Formula	Space group	Functional	Result
LaNiRh₂Ga₄	R3̄m	r2SCAN meta-GGA	mean Bader charge (La) 1.46 e; mean Bader charge (Ni) -0.15 e; mean Bader charge (Rh) -0.99 e; mean Bader charge (Ga) 0.17 e
TlAg(SO₄)₂	C2/m	r2SCAN meta-GGA	mean Bader charge (Tl) 1.85 e; mean Bader charge (Ag) 0.83 e; mean Bader charge (S) 4.05 e; mean Bader charge (O) -1.35 e
TiW₂	I4/mmm	r2SCAN meta-GGA	mean Bader charge (Ti) 1.21 e; mean Bader charge (W) -0.61 e
BaCu₂Sb₃	I4/mmm	r2SCAN+rVV10	mean Bader charge (Ba) 1.25 e; mean Bader charge (Cu) -0.09 e; mean Bader charge (Sb) -0.36 e
Pd12CuIn3	P4/mmm	r2SCAN meta-GGA	mean Bader charge (Pd) -0.24 e; mean Bader charge (Cu) 0.31 e; mean Bader charge (In) 0.85 e
La₄PTeS₂	P2/m	r2SCAN+rVV10	mean Bader charge (La) 1.58 e; mean Bader charge (P) -1.87 e; mean Bader charge (Te) -1.36 e; mean Bader charge (S) -1.55 e
YCuS₂	P2/m	r2SCAN meta-GGA	mean Bader charge (Y) 1.98 e; mean Bader charge (Cu) 0.50 e; mean Bader charge (S) -1.24 e
BaCo2Ga3	Cmcm	r2SCAN meta-GGA	mean Bader charge (Ba) 1.11 e; mean Bader charge (Co) -0.27 e; mean Bader charge (Ga) -0.19 e
Y₄SnS₂	Cmcm	r2SCAN+rVV10	mean Bader charge (Y) 1.45 e; mean Bader charge (Sn) -2.24 e; mean Bader charge (S) -1.79 e
LaHfBi3	Pbcm	r2SCAN+rVV10	mean Bader charge (La) 1.47 e; mean Bader charge (Hf) 1.28 e; mean Bader charge (Bi) -0.92 e
Mg₂MnO₄	Cmmm	r2SCAN+U	mean Bader charge (Mg) 1.76 e; mean Bader charge (Mn) 1.96 e; mean Bader charge (O) -1.37 e
RbTlSe₂	I4/mcm	r2SCAN+rVV10	mean Bader charge (Rb) 0.80 e; mean Bader charge (Tl) 0.73 e; mean Bader charge (Se) -0.76 e
Ti₅TaIn₄	P4/mmm	r2SCAN meta-GGA	mean Bader charge (Ti) 0.88 e; mean Bader charge (Ta) -0.95 e; mean Bader charge (In) -0.87 e
ordered Zr₀.₅Ti₀.₅Al	P4/mmm	r2SCAN meta-GGA	mean Bader charge (Zr) 0.72 e; mean Bader charge (Ti) 0.81 e; mean Bader charge (Al) -0.77 e
CeRhSi₃	I4mm	r2SCAN meta-GGA	mean Bader charge (Ce) 1.53 e; mean Bader charge (Rh) -1.54 e; mean Bader charge (Si) 0.00 e
Rh₂Pt₈Sn	C2/m	r2SCAN meta-GGA	mean Bader charge (Rh) 0.25 e; mean Bader charge (Pt) -0.22 e; mean Bader charge (Sn) 1.27 e
CsLiMoO4	F-43m	r2SCAN meta-GGA	mean Bader charge (Cs) 0.91 e; mean Bader charge (Li) 0.90 e; mean Bader charge (Mo) 2.70 e; mean Bader charge (O) -1.13 e
Sr₂Ir₃Zn₂	C2/m	r2SCAN meta-GGA	mean Bader charge (Sr) 1.32 e; mean Bader charge (Ir) -1.02 e; mean Bader charge (Zn) 0.21 e
Ca₃LaAg₂	Pmc2₁	r2SCAN meta-GGA	mean Bader charge (Ca) 1.22 e; mean Bader charge (La) 0.95 e; mean Bader charge (Ag) -2.31 e
La₂IrAu₃Ga₄	P4̄m2	r2SCAN meta-GGA	mean Bader charge (La) 1.66 e; mean Bader charge (Ir) -1.08 e; mean Bader charge (Au) -1.19 e; mean Bader charge (Ga) 0.34 e
Mn2Rh3Zn	Cmmm	r2SCAN meta-GGA	mean Bader charge (Mn) 0.84 e; mean Bader charge (Rh) -0.70 e; mean Bader charge (Zn) 0.41 e
γ-sodium tetrahydridoborate	-	r2SCAN meta-GGA	mean Bader charge (Na) 0.90 e; mean Bader charge (B) 1.80 e; mean Bader charge (H) -0.67 e
Y6In2N	Fm-3m	r2SCAN meta-GGA	mean Bader charge (Y) 1.26 e; mean Bader charge (In) -2.38 e; mean Bader charge (N) -2.14 e
La₆AuSn₂	P6̄2m	r2SCAN meta-GGA	mean Bader charge (La) 1.01 e; mean Bader charge (Au) -2.21 e; mean Bader charge (Sn) -1.93 e